The reaction O-H* + SiMe2(C2H4CF3)(NMe2) → O-SiMe2(C2H4CF3)* + HNMe2 (SiMe2(C2H4CF3)(NMe2) = (dimethylamino)dimethyl(3,3,3-trifluoropropyl)silane) on amorphous SiO₂ surface bearing 4.1 OH groups per nm² (1.45 nm² cell) was studied in r2SCAN+rVV10 (remark: this method missed its lab check on barriers; one patch of a glass that a learned potential made; the saddle may be that of another motion; the slab has a lower form), where its activation energy from the adsorbed state equals 0.47 eV and its energy of the transition state with respect to the separated reactants equals -0.69 eV.
The etch step (*Si)Si(OH)3 + HF(g) → *SiH + SiF(OH)3(g) (HF breaking the last Si-Si back bond; once the site has reacted with 2 H2O) on Si(100)-(2×1), with one H on each dimer atom (1.18 nm² cell) was studied in r2SCAN+rVV10 (remark: this method missed its lab check on barriers), where its activation barrier relative to the adsorbed state equals 1.44 eV, its ETS − E_separated reactants equals 0.94 eV and its ETS − E_products(ads) equals 2.92 eV.